Calculated properties

Crystal & System & Method & Remark & Result \\
\hline
α-cristobalite SiO2(101) with a single-silanol surface concentration of 4.9 × 10¹⁴ cm⁻² & reaction OH* + AcOH → OAc* + H2O (surface group's replacement), calculated in a cell of 1.63 square nanometers & r²SCAN+rVV10 & not checked against measurements & adsorption energy E_ads of the reactant (negative = exothermic) -0.98 eV; E_rxn (non-interacting reactants to non-interacting products) -0.01 eV; reaction energy ΔE from non-interacting reactants to adsorbed products, desorption not included -0.51 eV; energy required to desorb the gaseous product 0.50 eV \\
hydroxylated (001) surface of monoclinic HfO2 with 7.6 bridging OH groups per nm² & C atom (in C4HF6; bonded to 2 F and C) of reacted hexafluorobutadiene (turned into C4HF6 (with H from the slab, on Hf and O)), 0.95 nm⁻² coverage & HSE06 ΔSCF on r²SCAN+rVV10 geometries & not checked against measurements; other products may be lower; less sure, as electrons probably drifted into a level that the hole pulls down & chemical shift ΔEb of the carbon 1s binding energy relative to carbon bonded to 2 fluorine atoms and to carbon in C4F6 vapour -0.63 eV \\
ScF3(100) at its fivefold site & ligand transfer F* + SiHCl(CH3)2 → Cl* + SiHF(CH3)2, which hands Cl to a top Sc atom (originally bonded to 5 F), 1.62 nm² cell & ωB97M-V//r²SCAN+rVV10 & r2SCAN+rVV10 missed its lab check on barriers; a lower path may exist & intrinsic barrier from the adsorbed state 0.64 eV; TS energy relative to separated reactants -0.39 eV; reverse activation barrier relative to the adsorbed products 0.71 eV \\
reaction Ru(C6H6)(tmm)* → Ru(CH2C(CH)CH2)(C6H6)* + H* on Ru(0001) precovered with 3.1 tmm per nm² & 1.59 nm² cell, tmm: trimethylenemethane & RPBE//rev-vdW-DF2 & - & transition-state energy relative to the gas-phase reactant 3.56 eV \\